Simulation summary

Q: What does r2SCAN give for Ba6Ru3O14 (P3)?
A: The ρ is 5.43 g/cc, the signed distance to the hull of all other phases (positive above) is 99 meV per atom, the atomisation energy per atom is 5.22 eV/atom and the Fermi-level density of states is 0.39 per eV per atom.

Q: What does r2SCAN give for Nd₄Se₅Te (No. 82)?
A: The mean atomic volume is 27.7 Å³/atom.

Q: What does r2SCAN+U give for Sr₂ScV₂O₉ (strontium scandium vanadium oxide) (No. 11) (remark: the magnetic order is undecided)?
A: The largest atom-resolved magnetic moment is 0.75 μB, the volume magnetization μ_0M is 0.06 T and the energy change from FM to the most stable non-FM ordering is 0.0 meV per magnetic atom.

Q: What does r2SCAN give for LiMg₃N₄SrY (No. 7)?
A: The magnetic moment is 0.00 μB per atom.

Task: estimate the r2SCAN result for a (011̄)-oriented surface of Th₇Zr₃O₂₀ (thorium zirconium oxide) (No. 2).
Answer: surface energy 1.03 J/m²

Q: What does r2SCAN give for a (010)-oriented surface of AgZn₇Ta₁₆O₄₈ (silver zinc tantalum oxide) (No. 8)?
A: The surface energy is 1.08 J/m².

Q: What does r2SCAN give for a (001)-oriented surface of MgZnO₂ (magnesium zinc oxide) (No. 129)?
A: The surface energy is 0.85 J/m².

Task: estimate the r2SCAN+U result for the (102) surface of La2MnO4 (P42/ncm).
Answer: surface energy 0.90 J/m²